DFT results

DFT-PBEsol gives the (110) surface of CoCuAl2 (P4/mmm) (8.0 Å film) a γ_surf of 1.8 J m-2. DFT-PBEsol predicts that the wurtzite InSb(112̄0) surface (P6₃mc, No. 186) (7.0 Å thick film) has a γ_surf of 0.4 J m-2. vdW-DF-cx gives the Al₂Ba₃Si₂(010) surface (Immm, No. 71) (5.1 Å thick film) (remark: doubtful: it includes the strain energy of another functional's geometry) a γ_surf of 0.9 J m-2. revPBE predicts that the Ga₂AsBi(112̄0) surface (R3m, No. 160) (6.3 Å thick film) (remark: doubtful: it includes the strain energy of another functional's geometry) has a γ_surf of 0.3 J m-2. DFT (LDA) predicts that the Al₂In₂PAs₃(010) surface (Cm, No. 8) (10.3 Å thick film) (remark: doubtful: it includes the strain energy of another functional's geometry) has a γ_surf of 0.8 J m-2. DFT-r2SCAN predicts that the NiCoFe(100) surface (C2/m, No. 12) (17.8 Å thick film) (remark: doubtful: it includes the strain energy of another functional's geometry) has a γ_surf of 2.0 J m-2. PET-MAD-S 1.6 (machine-learned potential) predicts that the Sr₂NF(112̄0) surface (R3̄m, No. 166) (3.8 Å thick film) has a γ_surf of 0.8 J m-2. DFT-r2SCAN gives the Ni₂LuB₂C(100) surface (I4/mmm, No. 139) (5.1 Å thick film) (remark: doubtful: it includes the strain energy of another functional's geometry) a γ_surf of 2.5 J m-2. DFT-r2SCAN gives the InTlLi₅(112̄0) surface (R3m, No. 160) (6.8 Å thick film) (remark: doubtful: it includes the strain energy of another functional's geometry) a γ_surf of 0.7 J m-2. EAM (force field) predicts that the NiPd(100) surface (C2/m, No. 12) (13.0 Å thick film) has a γ_surf of 1.6 J m-2. DFT-r2SCAN gives the (001) surface of GeSiO4 (P21/c) (4.7 Å film) (remark: doubtful: it includes the strain energy of another functional's geometry) a γ_surf of 0.9 J m-2. SevenNet-l3i5 (machine-learned potential) gives the TaVO₄(100) surface (Cmmm, No. 65) (6.6 Å thick film) a γ_surf of 1.1 J m-2. DFT-PBE predicts that the (110) surface of CoAuSb4 (P2/m) (6.3 Å film) (remark: doubtful: it includes the strain energy of another functional's geometry) has a γ_surf of 0.6 J m-2. PBE+D3(BJ) gives the ordered Mg₀.₇₅Zn₀.₂₅Se(112̄0) surface (R3̄m, No. 166) (3.8 Å thick film) (remark: doubtful: it includes the strain energy of another functional's geometry) a γ_surf of 0.7 J m-2. optB88-vdW gives the (100) surface of ZrO2 (Pca21) (13.1 Å film) (remark: doubtful: it includes the strain energy of another functional's geometry) a γ_surf of 1.6 J m-2. As measured, ZrO2 (monoclinic, P21/c) has a mean surface energy of 3.4 J/m² (surface enthalpy, anhydrous surface, averaged over facets, calorimetry on nanoparticles). DFT-PBEsol gives the (010) surface of AgCuS2 (P21/c) (7.2 Å film) (remark: doubtful: it includes the strain energy of another functional's geometry) a γ_surf of 0.7 J m-2.